LDA gives face-centered cubic platinum (+2.4% (111) biaxial strain, out-of-plane dimension fixed) an average distance from each atom to its closest neighbor of 2.781 angstrom, a distance from platinum to the closest atom in its first coordination shell of 2.781 angstrom and a longest Pt bond length in the first coordination shell of 2.825 angstrom.